Compound & Symmetry & System & Method & Remark & Result \\
\hline
Ag$_2$K$_2$SeTe & P4mm & +1.6% uniaxial strain along [001] & HSE06@PBE & - & calculated lowest direct band-gap energy E$_{dir}$ 1.386 eV \\
Ge$_5$C & P3m1 & - & DFT (LDA) & doubtful & density of states within about 0.2 eV of the Fermi energy 0.078 states/eV per atom \\